Calculated properties

An O atom (of a hydroxyl; neighbours Ga at 1.91 Å (which has 4 O), In at 2.08 Å (5 O); H at 0.989 Å; 0.99 Å from the defect) at interstitial H (charge +1; as a hydroxyl; nearest metals Ga at 2.4 Å, Ga at 2.5 Å, In at 2.7 Å, Ga at 2.8 Å and In at 3.5 Å) in low-density amorphous InGaZnO4 (5.53 g/cm³) (1 eV broadening, energy scale calibrated to ZnO's measured peak) was studied in r2SCAN with a full core hole (remark: such values missed their lab check; a learned potential made the glass), where its rising-edge energy at 0.25 Mb in the O K-edge absorption spectrum equals 533.14 eV, its center of gravity of the O K-edge absorption from 528 to 548 eV equals 539.62 eV, its energy position of peak 1 of 2 in the O K-edge X-ray absorption near-edge structure equals 536.4 eV and its position of the 2nd of 2 oxygen K-edge absorption peaks equals 539.3 eV.